1. Zn4GeTe5 [I-4]: r2SCAN ε_∞ (r2SCAN) 9.16